## NiCo$_{3}$ in Pm-3m, cubic, pressure: 6 GPa
DFT-LDA results
volume: 9.8 Å³/atom